crystal & space group & system & method & remark & result \\
\hline
AlGaSe$_3$ & Cmc2$_1$, #36 & - & r²SCAN+D3(BJ) & - & hole conductivity effective mass (directional harmonic mean) 0.696 m_0; G$_H$ 15.98 GPa; polycrystalline Young's modulus (Hill) 42.11 GPa; Voigt-Reuss-Hill Poisson ratio ν$_{VRH}$ 0.318 \\
LaK$_3$Br$_6$ & R$\bar{3}$, #148 & - & DFT-PBEsol & doubtful & hole conductivity effective mass (directional harmonic mean) 7.029 m_0 \\
YBaNO & Pca2$_1$, #29 & - & DFT-r2SCAN & doubtful & hole conductivity effective mass (directional harmonic mean) 1.357 m_0 \\
ordered CsK$_{0.75}$Rb$_{0.25}$HgTe & #16 & - & DFT-PBEsol & - & hole conductivity effective mass (directional harmonic mean) 0.640 m_0; excess enthalpy over a mechanical mixture of P4222 CsRbHgTe and P4222 CsKHgTe 4.065 meV atom⁻¹ \\
Ba$_4$C$_2$N$_4$Br$_2$ICl & P1, #1 & - & DFT-HSE06 & doubtful & hole conductivity effective mass (directional harmonic mean) 2.987 m_0 \\
Be$_6$SeS$_5$ & P31m, #157 & - & sX-LDA & - & hole conductivity effective mass (directional harmonic mean) 0.645 m_0 \\
Rb$_2$TeSe$_2$ & Cmc2$_1$, #36 & - & DFT-PBEsol & - & hole conductivity effective mass (directional harmonic mean) 0.464 m_0; G$_H$ 12.13 GPa; polycrystalline Young's modulus (Hill) 30.07 GPa; Voigt-Reuss-Hill Poisson ratio ν$_{VRH}$ 0.239; polycrystalline longitudinal sound velocity 2.782 km s⁻¹ \\
Au$_2$SnF$_8$ & P$\bar{1}$, #2 & 2D slab, 2 layers & r²SCAN+D3(BJ)-ATM & doubtful & hole conductivity effective mass (directional harmonic mean) 5.767 m_0 \\
FrCsKNbO4 & I-4 & - & DFT-HSE06 & doubtful & hole conductivity effective mass (directional harmonic mean) 2.941 m_0 \\
TeSe$_2$ & C2, #5 & - & r²SCAN+D3(BJ)+SOC & - & hole conductivity effective mass (directional harmonic mean) 0.316 m_0 \\
ordered Ba$_{0.5}$Sr$_{0.5}$Cl$_2$ & R$\bar{3}$m, #166 & - & GLLB-SC & - & hole conductivity effective mass (directional harmonic mean) 1.417 m_0 \\
Pb$_3$SSe$_2$ & C2/c, #15 & - & r²SCAN+rVV10 & doubtful & hole conductivity effective mass (directional harmonic mean) 0.130 m_0 \\
NiPt$_3$O$_8$ & R$\bar{3}$m, #166 & 2D slab, 1 layer & r²SCAN+rVV10 & - & hole conductivity effective mass (directional harmonic mean) 3.627 m_0 \\
Li2H6S3O & Cm & - & PBEsol+D3 & doubtful & hole conductivity effective mass (directional harmonic mean) 1.899 m_0 \\
MnCa$_2$I$_6$ & P$\bar{3}$1m, #162 & - & SOGGA & doubtful & hole conductivity effective mass (directional harmonic mean) 1.077 m_0 \\
CoSrNa$_2$O$_4$ & I$\bar{4}$, #82 & - & r²SCAN+rVV10 & doubtful & hole conductivity effective mass (directional harmonic mean) 3.265 m_0 \\
calcium nitride fluoride (Ca$_2$NF) & Fd$\bar{3}$m, #227 & - & DFT-HSE06 & doubtful & hole conductivity effective mass (directional harmonic mean) 2.688 m_0 \\
InGa3Se4Te4 & P1 & - & BLYP & - & hole conductivity effective mass (directional harmonic mean) 0.388 m_0 \\
Zn$_6$Mg$_2$Cs$_2$As$_3$P$_3$ & C2, #5 & - & r²SCAN-L & - & hole conductivity effective mass (directional harmonic mean) 0.415 m_0 \\
Sb2STe2 & R-3m & sheet, 1 layer & rVV10 & - & hole conductivity effective mass (directional harmonic mean) 0.257 m_0 \\
TaNaOCl$_4$ & C2/m, #12 & 2D slab, 2 layers & r²SCAN+rVV10 & doubtful: the cells may differ in a second way, such as a distortion that only some of them made, so their differences needn't come from the stated change & hole conductivity effective mass (directional harmonic mean) 2.319 m_0 \\
VGeO4 & I41md & - & TM & - & hole conductivity effective mass (directional harmonic mean) 3.791 m_0; maximum site-projected spin moment 0.975 Bohr magnetons \\
Zn$_3$CdSeS$_2$Te & Imm2, #44 & - & DFT-PBEsol & - & hole conductivity effective mass (directional harmonic mean) 0.250 m_0; excess enthalpy over a mechanical mixture of Imm2 CdZn$_3$Se$_3$Te and Imm2 CdZn$_3$S$_3$Te 0.512 meV atom⁻¹ \\
Sc$_2$YLaO$_8$ & Cm, #8 & - & r²SCAN-L & doubtful & hole conductivity effective mass (directional harmonic mean) 2.610 m_0 \\
MgNaCsO$_2$ & C2/c, #15 & - & DFT-PBEsol & doubtful & hole conductivity effective mass (directional harmonic mean) 3.361 m_0 \\
SnS2 & R-3m & sheet, 1 layer & TASK & - & hole conductivity effective mass (directional harmonic mean) 0.491 m_0 \\
ScSbSeTe2 & C2/m & - & r²SCAN+D3(BJ)+SOC & - & hole conductivity effective mass (directional harmonic mean) 0.403 m_0 \\
Zn$_2$SnMgO$_4$ & Cm, #8 & - & DFT-HSE06 & doubtful & hole conductivity effective mass (directional harmonic mean) 2.087 m_0 \\
In$_2$CaTeS$_3$ & C2, #5 & - & DFT-r2SCAN & - & hole conductivity effective mass (directional harmonic mean) 1.070 m_0 \\
ordered Ba$_{0.5}$Ca$_{0.5}$Te & R$\bar{3}$m, #166 & - & DFT-PBEsol & - & hole conductivity effective mass (directional harmonic mean) 0.322 m_0 \\
NiPt$_2$Ti$_3$Si$_3$ & Imm2, #44 & - & DFT-r2SCAN & - & hole conductivity effective mass (directional harmonic mean) 1.139 m_0 \\
GeBiTe3 & P-31m & sheet, 4 layers & r²SCAN+D3(BJ)-ATM & - & hole conductivity effective mass (directional harmonic mean) 0.816 m_0 \\